Simulation summary

| Compound | Case | Theory | Remark | Result |
|---|---|---|---|---|
| SiO2(101) surface (α-cristobalite) bearing 4.9 OH/nm² as single silanols | reaction O-WCl4* + SiH4 → O-WHCl3* + SiH3Cl (ligand swap with a co-reactant; following O-H* + WCl5 → O-WCl4* + HCl; the grafted W is bonded to one O and one OH of the surface), 1.63 nm² cell | transition-state theory on RPBE//r2SCAN+rVV10 | not checked against measurements | log10 of the number of barrier crossings per second per free site from the gas at 1 Torr, 100 °C -6.6; log10 of the number of barrier crossings per second per free site from the gas at 1 Torr, 200 °C -4.5; log10 of the number of barrier crossings per second per free site from the gas at 1 Torr, 300 °C -3.1; log10 of the number of barrier crossings per second per free site from the gas at 1 Torr, 400 °C -2.1 |
| H-covered Si(001)-2×1 | reaction SiH3CH3(g) + H* → SiH2CH3* + H2(g) (exchange with a surface group; the two bonds swap partners) at a surface Si atom, 2.36 nm² cell | transition-state theory on HSE06-D3(BJ)//r2SCAN+rVV10 with a CCSD(T) cluster correction | not checked against measurements | log10 of the number of barrier crossings per second per free site from the gas at 1 Torr and 400 °C -16.1; log10 of the number of barrier crossings per second per free site from the gas at 1 Torr and 600 °C -11.8; log10 of the number of barrier crossings per second per free site from the gas at 1 Torr and 800 °C -9.0; log10 of the number of barrier crossings per second per free site from the gas at 1 Torr and 1000 °C -7.1; lg(k/s⁻¹) for passage over the barrier from the adsorbed state at 400 °C -7.8; lg(k/s⁻¹) for passage over the barrier from the adsorbed state at 600 °C -3.1 |